Crystal  Theory  Remark  Result
single Re atom adsorbed on a suspended 2H-MoS2 monolayer  hybrid DFT (HSE06)  the same atoms are lower as another defect; a hybrid suits the metal reservoir poorly; not checked against measurements  formation energy when neutral (from hcp Re) 5.86 eV
free-standing 2H-WSe2 ML with Ru at one W site and an H atom adsorbed beside it  rev-vdW-DF2  the same atoms are lower as another defect; a lower bound, as the guest's own compounds aren't counted; not checked against measurements  formation energy when neutral (W-rich, with Ru from hcp Ru and H from H2 gas) 2.64 eV; formation energy when neutral (Se-rich, with Ru from hcp Ru and H from H2 gas) 1.16 eV